Simulation summary

carbon interstitial near the interface of nitrided SiO<sub>2</sub> on polar 4H-SiC surfaces (2.2 Å into the amorphous SiO2 from interface 2, the C face, (000-1), of 4H-SiC against nitrided SiO2, bonded to 1 O + 1 Si at charge +2, bonded to 1 O + 2 Si at charge -2) was studied in TASK (remark: one site in one model; a metastable level in HSE06; includes a wider rearrangement of the stack; not converged with the cell's size; the same calculation in HSE06 missed its lab check), where its thermodynamic charge-state transition energy (+2/+1) measured from the valence band top of 4H-SiC equals 1.25 eV.